First-principles data

We ran HSE06 hybrid DFT on a Si dangling bond (backed by two Si and one O) with As in place of the Si near the interface of HfSiO4 on Si(001) (0.6 Å into the Si from interface 2, the lower (001) face of Si against HfSiO4) (remark: one site in one model; shallow levels aren't counted) and found that its charge state of lowest formation energy over the whole Si band gap is 0.00 e.
We ran HISS on interstitial H near the SiO2/Si(001) interface with 1.5% in-plane biaxial compression (1.4 Å deep in the amorphous SiO2 measured from interface #1, number of bonds: 1 to Si for charge +1 e, 1 to O for charge -1 e) (remark: one site in one model; shallow levels aren't counted) and found that its charge state of lowest formation energy over the whole Si band gap is 1 e.
When an N vacancy with added H near the Si3N4/Si(001) interface (at a depth of 2.1 Å in amorphous Si3N4 from interface 1) is calculated with r2SCAN meta-GGA (remark: one site in one model; shallow levels aren't counted; includes a wider rearrangement of the stack; the defect moves or rebonds away from this site), the charge state of lowest formation energy over the whole Si band gap is 0.00 e.
When Hf on Si's site near the interface of Hf0.5Zr0.5O2/SiO2 on Si(001) (2.5 Å into the amorphous SiO2 from interface 2, the first interface of SiO2 with Hf0.5Zr0.5O2, at a site bonded to 4 O) is calculated with TASK (remark: one site in one model; shallow levels aren't counted), the charge state of lowest formation energy over the whole Si band gap is 0.00 e.
We ran HISS on a Si dangling bond (backed by two N and one O) with an added CH3 near the Si4O5N2/Si(001) interface (at a depth of 1.9 Å in amorphous Si4O5N2 from interface 1) (remark: one site in one model; shallow levels aren't counted; a lower structure may be missing) and found that its charge state of lowest formation energy over the whole Si band gap is 0.00 e.